Computed values

compound  space group  case  theory  remark  result
amorphous InGaZnO_x (In/Ga/Zn molar ratio 2/1/1)  -  In atom (bonded to 6 O at 2.10 to 2.21 Å), defect-free, quenched sample 7  DFT-r2SCAN  such values missed their lab check, which had only other elements; a learned potential made the glass  ¹¹⁵In quadrupolar coupling constant C_Q 101 MHz; electric field gradient asymmetry parameter 0.47
amorphous sp²-bonded BN  -  one Ar atom, at one cell's lowest site, centred 2.79 Å from the nearest atom of the undisturbed glass, closest contact Ar to N 2.97 Å  PBE0-D3(BJ) on r2SCAN+rVV10 geometries  not checked against measurements; the glass is a bond-switching model  E_sol (vs. free gas, < 0 if bound) 0.15 eV
α-PbO2-type TiO2 with 1 La for Ti and 1 Ta for Ti in 16 formula units  -  lowest arrangement found, stress-free, space group P1  r2SCAN+rVV10  not checked against measurements; the α-PbO2-type cell is partly reconstructed; the α-PbO2-type cell's phonons weren't tested  shortest lattice parameter 4.611 Å; intermediate unit-cell dimension 4.959 Å; max(a, b, c) 5.522 Å; V/Z 31.56 Å^3; maximum ionic displacement relative to the ideal sites 0.77 Å
hydroxylated α-cristobalite SiO2(101) (single silanols, 4.9 OH/nm²)  -  band of the C-H stretch of CH bonded to two C and Hf (5 modes per cell) at the reacting site after the step O-Hf(C5H5)(NMe2)2* → O-HfH(C5H5)(NMe2)* + MeN=CH2 (earlier: HfCp(NMe2)3 binds at O-H and loses NMe2 as HNMe2), 1.6 nm² cell  DFT-PBEsol  such values missed their lab check in r2SCAN+rVV10; the product may have lower forms  harmonic vibrational frequency (intensity-weighted average) 3159 cm⁻¹
monoclinic HfO2  P2_1/c, No. 14  C substituting for O (C_O), on the 4e site with 3 Hf + 1 O neighbours at a mean 2.19 Å, in the growth that favours it most, with chemical potentials relative to the elements of 0 eV for C and -4.62 eV for O  r2SCAN with HSE06 band edges  not checked against measurements  formation energy E_f of the defect with charge +3 for a Fermi level at the top of the valence band -3.71 eV; formation energy E_f of the defect with charge +1 for a Fermi level at the top of the valence band 1.72 eV; formation energy E_f of the defect with charge 0 for a Fermi level at the top of the valence band 4.60 eV; formation energy E_f of the defect with charge -1 for a Fermi level at the top of the valence band 7.74 eV; formation energy E_f of the defect with charge -2 for a Fermi level at the top of the valence band 11.30 eV
clean (0001) facet of Ru  -  bis(ethylcyclopentadienyl)ruthenium adsorbed on a full inhibitor layer of bis(dimethylamino)dimethylsilane (bound by SiMe2(NMe2)2 → SiC6H17N2* + ½ H2; 1.9 per nm²), less one molecule per cell,, 1.57 nm² cell, gas at 10 Pa  transition-state theory on r2SCAN+rVV10  not checked against measurements; with estimated vibrations  log10 of the equilibrium fractional coverage by the intact molecule at 250 °C, ignoring reactions -3.8
nitrided SiO2 on the polar faces of 4H-SiC  -  Si atom (bonded to 4 C at 1.84 to 1.98 Å; 0.8 Å into the 4H-SiC from the interface at the Si face (0001) of 4H-SiC) in a stack  DFT-HSE06  one small model of the interface  ground-state Si partial charge from intrinsic atomic orbitals 1.00 e
amorphous InGaZnO4 with a low mass density of 5.53 g cm⁻³  -  Ga atom (with a share of the trapped electrons; neighbours O at 1.88, 1.92 and 1.95 Å; nearest metal Zn at 2.44 Å; 4.25 Å from the defect) at an O vacancy holding one H (charge -1; as H on metal; the missing O was bonded to 2 In and 1 Zn; nearest metals In at 2.0 Å, In at 2.1 Å, Zn at 2.7 Å, Zn at 3.5 Å and In at 3.6 Å)  LAK ΔSCF on r2SCAN geometries  not checked against measurements; a learned potential made the glass; it may ionize in a larger cell; metals trap two of the electrons, and in HSE06 such forms are almost never as stable as charge +1; without the cell's charged background, about 0.2 eV higher per unit of positive charge  Ga 2p XPS binding energy shift vs. the mean over Ga atoms in the defect-free film -0.96 eV
NH2N adsorbed on Ni(111)  -  -  rev-vdW-DF2  -  net QTAIM charge on the adsorbate -0.40 e; adsorbate-induced work function change, one adsorbate per 0.85 nm² -0.88 eV; largest harmonic frequency of the adsorbed species 3464 cm⁻¹
CH2 adsorbed on hydroxylated α-Al2O3(0001), with 15.3 bridging OH per nm²  -  coverage 0.73 per nm², intact  r2SCAN+rVV10  at best metastable, as a reacted form is lower in r2SCAN+rVV10  E_def(surface) 0.58 eV; adsorbate contribution to the deformation energy 0.33 eV; interaction term of the adsorption energy, with adsorbate and surface in their deformed geometries -2.26 eV; nonlocal dispersion contribution to the adsorption energy -0.15 eV; change in zero-point vibrational energy on adsorption 0.23 eV; highest adsorbate harmonic frequency 3040 cm⁻¹
amorphous InGaZnO_x (In/Ga/Zn molar ratio 10/1/1)  -  In atom (bonded to 6 O; 3.82 Å from the defect) at an O vacancy (charge 0; the missing O was bonded to 4 In; nearest metals In at 1.9 Å, In at 2.1 Å, In at 2.3 Å, In at 2.3 Å and In at 3.4 Å)  DFT-r2SCAN  such values missed their lab check, which had only other elements; a learned potential made the glass; the sign means little, as η is near 1  ¹¹⁵In quadrupolar coupling constant C_Q -202 MHz; electric field gradient asymmetry parameter 0.94
Mo((CH3)3CN)2(N(CH3)2)2 adsorbed on Mo(110)  -  -  detailed balance with unit sticking on r2SCAN+rVV10//rev-vdW-DF2  the same calculation in rev-vdW-DF2 missed its lab check on binding energies  log10 k_des (s⁻¹) at 200 °C -32.9; log10 k_des (s⁻¹) at 300 °C -23.0; log10 k_des (s⁻¹) at 400 °C -16.1